Simulation summary

[PBEsol+D3] CuPt-ordered In₀.₅Ga₀.₅As(112̄0) (R3m), 10.4 Å film: electron affinity = 3.98 eV
[Stillinger-Weber (force field)] Cd₅ZnS₆ (P31m): energy of mixing from ZnS and CdS in the P63mc structure = 8.543 meV/atom